{"formula": "ZnTi3N2", "sg": "P63/mmc", "case": "element: Zn, at: M", "xc": "a learned potential, harmonic, on a structure that the potential relaxed and DFT didn't", "wavenumber of the lowest-lying q = 0 optical phonon computed with an ML potential (negative for an unstable mode) [cm-1]": 68, "highest zone-centre mode wavenumber from an ML force field neglecting LO/TO splitting [cm-1]": 602, "lowest cell-doubling zone-boundary phonon frequency (MLIP, imaginary modes shown as negative) [cm-1]": 40, "imaginary soft-mode frequency from an ML potential (most negative value, 0 if none) [cm-1]": 0, "maximum phonon frequency (machine-learning potential) [cm-1]": 621, "⟨ωph⟩ (ML potential) [cm-1]": 344}
{"formula": "Y2CuGe3", "sg": "P6/mmm", "xc": "a learned potential, harmonic, on a structure that the potential relaxed and DFT didn't", "wavenumber of the lowest-lying q = 0 optical phonon computed with an ML potential (negative for an unstable mode) [cm-1]": 26, "highest zone-centre mode wavenumber from an ML force field neglecting LO/TO splitting [cm-1]": 296, "lowest cell-doubling zone-boundary phonon frequency (MLIP, imaginary modes shown as negative) [cm-1]": 16, "imaginary soft-mode frequency from an ML potential (most negative value, 0 if none) [cm-1]": 0, "maximum phonon frequency (machine-learning potential) [cm-1]": 300, "⟨ωph⟩ (ML potential) [cm-1]": 158}
{"formula": "SrCo2In9", "sg": "P6/mmm", "case": "element: Sr", "xc": "a learned potential, harmonic, on a structure that the potential relaxed and DFT didn't", "wavenumber of the lowest-lying q = 0 optical phonon computed with an ML potential (negative for an unstable mode) [cm-1]": 31, "highest zone-centre mode wavenumber from an ML force field neglecting LO/TO splitting [cm-1]": 273, "lowest cell-doubling zone-boundary phonon frequency (MLIP, imaginary modes shown as negative) [cm-1]": 23, "imaginary soft-mode frequency from an ML potential (most negative value, 0 if none) [cm-1]": 0, "maximum phonon frequency (machine-learning potential) [cm-1]": 277, "⟨ωph⟩ (ML potential) [cm-1]": 117}
{"formula": "CaCu3Sn4O12", "sg": "Im-3", "xc": "a learned potential, harmonic, on a structure that the potential relaxed and DFT didn't", "wavenumber of the lowest-lying q = 0 optical phonon computed with an ML potential (negative for an unstable mode) [cm-1]": 104, "highest zone-centre mode wavenumber from an ML force field neglecting LO/TO splitting [cm-1]": 725, "lowest cell-doubling zone-boundary phonon frequency (MLIP, imaginary modes shown as negative) [cm-1]": 86, "imaginary soft-mode frequency from an ML potential (most negative value, 0 if none) [cm-1]": 0, "maximum phonon frequency (machine-learning potential) [cm-1]": 750, "⟨ωph⟩ (ML potential) [cm-1]": 363}
{"formula": "Sc2GeTe4", "sg": "R-3m", "xc": "a learned potential, harmonic, on a structure that the potential relaxed and DFT didn't", "wavenumber of the lowest-lying q = 0 optical phonon computed with an ML potential (negative for an unstable mode) [cm-1]": 45, "highest zone-centre mode wavenumber from an ML force field neglecting LO/TO splitting [cm-1]": 257, "lowest cell-doubling zone-boundary phonon frequency (MLIP, imaginary modes shown as negative) [cm-1]": 15, "imaginary soft-mode frequency from an ML potential (most negative value, 0 if none) [cm-1]": 0, "maximum phonon frequency (machine-learning potential) [cm-1]": 259, "⟨ωph⟩ (ML potential) [cm-1]": 122}
{"formula": "Ba2Pd", "sg": "Pnma", "xc": "a learned potential, harmonic, on a structure that the potential relaxed and DFT didn't", "wavenumber of the lowest-lying q = 0 optical phonon computed with an ML potential (negative for an unstable mode) [cm-1]": 25, "highest zone-centre mode wavenumber from an ML force field neglecting LO/TO splitting [cm-1]": 98, "lowest cell-doubling zone-boundary phonon frequency (MLIP, imaginary modes shown as negative) [cm-1]": 14, "imaginary soft-mode frequency from an ML potential (most negative value, 0 if none) [cm-1]": 0, "maximum phonon frequency (machine-learning potential) [cm-1]": 109, "⟨ωph⟩ (ML potential) [cm-1]": 64}
{"formula": "D03-ordered triiron aluminide", "xc": "a learned potential, harmonic, on a structure that the potential relaxed and DFT didn't", "wavenumber of the lowest-lying q = 0 optical phonon computed with an ML potential (negative for an unstable mode) [cm-1]": 204, "highest zone-centre mode wavenumber from an ML force field neglecting LO/TO splitting [cm-1]": 355, "lowest cell-doubling zone-boundary phonon frequency (MLIP, imaginary modes shown as negative) [cm-1]": 102, "imaginary soft-mode frequency from an ML potential (most negative value, 0 if none) [cm-1]": 0, "maximum phonon frequency (machine-learning potential) [cm-1]": 369, "⟨ωph⟩ (ML potential) [cm-1]": 229}